| compound | space group | method | remark | electron effective mass [m0] |
|---|---|---|---|---|
| Mg3ZnSe4 | Cm | r²SCAN | - | 0.20 |
| cubic sodium arsenide (Na3As) | Pm-3m | r²SCAN | - | 0.21 |
| GaAsSSe3 | P1 | r²SCAN | - | 0.68 |
| trigonal IrNaTe2 | P-3m1 | r²SCAN | - | 0.26 |
| monoclinic AuAgY2S4 | Pm | vdW-DF-cx | - | 0.30 |
| cubic RhLiNa2H6 | Fm-3m | r²SCAN | - | 0.67 |
| triclinic Al4Sr6AsP7 | P1 | LDA | - | 0.74 |
| Ba3Sr2SnS6 | C2 | r²SCAN | doubtful | 0.48 |
| cubic PdScAs | F-43m | v2-sregTM | - | 0.87 |
| hexagonal W2Se3Te | P-6m2 | SCAN+rVV10 | doubtful | 0.43 |
| rhombohedral Bi3Al3K2CsH3 | R3 | PBEsol | - | 0.06 |
| trigonal IrNaS2 | P-3m1 | mBEEF | - | 0.43 |
| monoclinic HfAg2Cs2Se2S2 | C2 | rSCAN | - | 0.36 |
| Na2CaMgAs2 | P-4m2 | HISS | - | 0.17 |
| tetragonal ZnCaGeSe4 | I-4 | mTASK | - | 3.48 |
| monoclinic Co2SbAsTe2 | P21 | r²SCAN+rVV10 | - | 2.74 |